DFT results

* CoNiSe4 [C2/m]: r2SCAN+rVV10 spectral width of the hyperbolic regime 0.00 eV, average interband ε₂ between 800 and 2500 nm 28
* Al2ZnAu4 [Pbam]: DFT-r2SCAN spectral width of the hyperbolic regime 0.00 eV, average interband ε₂ between 800 and 2500 nm 36
* Ta3W2Mo [Cmmm]: DFT-r2SCAN spectral width of the hyperbolic regime 0.00 eV, average interband ε₂ between 800 and 2500 nm 25
* SrAg6Sb2 [P4/mmm]: DFT-r2SCAN spectral width of the hyperbolic regime 0.25 eV, average interband ε₂ between 800 and 2500 nm 20
* Rh8La3Ca [R3m]: DFT-r2SCAN spectral width of the hyperbolic regime 0.00 eV, average interband ε₂ between 800 and 2500 nm 52
* Rh2Ca2Sr3 [C2/m]: DFT-r2SCAN spectral width of the hyperbolic regime 0.00 eV, average interband ε₂ between 800 and 2500 nm 24
* CoFe3 [Cmcm]: DFT-r2SCAN spectral width of the hyperbolic regime 0.00 eV, average interband ε₂ between 800 and 2500 nm 26
* PdSrSi [P2_1/c]: DFT-r2SCAN spectral width of the hyperbolic regime 0.00 eV, average interband ε₂ between 800 and 2500 nm 28
* RhNiO2 [Pmmm]: r2SCAN+U spectral width of the hyperbolic regime 0.89 eV, average interband ε₂ between 800 and 2500 nm 7.9
* BaMg2In2 [I4/mmm]: DFT-r2SCAN spectral width of the hyperbolic regime 0.00 eV, average interband ε₂ between 800 and 2500 nm 17
* GaAuAg [P-6m2]: DFT-r2SCAN spectral width of the hyperbolic regime 0.00 eV, average interband ε₂ between 800 and 2500 nm 40
* Mo2VNb [Pmma]: DFT-r2SCAN spectral width of the hyperbolic regime 0.00 eV, average interband ε₂ between 800 and 2500 nm 44
* ZnRhCa2 [Amm2]: DFT-r2SCAN spectral width of the hyperbolic regime 0.00 eV, average interband ε₂ between 800 and 2500 nm 30
* Ga2Pt3La [P6/mmm]: DFT-r2SCAN spectral width of the hyperbolic regime 0.00 eV, average interband ε₂ between 800 and 2500 nm 29
* Ga2AuBa2 [C2/c]: DFT-r2SCAN spectral width of the hyperbolic regime 0.00 eV, average interband ε₂ between 800 and 2500 nm 29
* In3Cu2Sr [Cmcm]: DFT-r2SCAN spectral width of the hyperbolic regime 0.00 eV, average interband ε₂ between 800 and 2500 nm 37
* Sc2RuGe [P4/mmm]: DFT-r2SCAN spectral width of the hyperbolic regime 0.00 eV, average interband ε₂ between 800 and 2500 nm 28
* Sn2Ga6In [C2/m]: DFT-r2SCAN spectral width of the hyperbolic regime 0.00 eV, average interband ε₂ between 800 and 2500 nm 87
* ordered Li3Mg1.5Zn0.5 [P2_1/m]: DFT-r2SCAN spectral width of the hyperbolic regime 0.00 eV, average interband ε₂ between 800 and 2500 nm 19
* Zn3CuPd2Hf3 [P-62m]: DFT-r2SCAN spectral width of the hyperbolic regime 0.00 eV, average interband ε₂ between 800 and 2500 nm 34
* Y4Sb2AsS [P2/m]: r2SCAN+rVV10 spectral width of the hyperbolic regime 0.00 eV, average interband ε₂ between 800 and 2500 nm 2.9
* AgPt4Sr2Ge3 [P-4m2]: DFT-r2SCAN spectral width of the hyperbolic regime 0.00 eV, average interband ε₂ between 800 and 2500 nm 30
* Pd8InP2 [C2/m]: DFT-r2SCAN spectral width of the hyperbolic regime 0.00 eV, average interband ε₂ between 800 and 2500 nm 39
* NiBa2 [P4_2/mnm]: DFT-r2SCAN spectral width of the hyperbolic regime 0.00 eV, average interband ε₂ between 800 and 2500 nm 26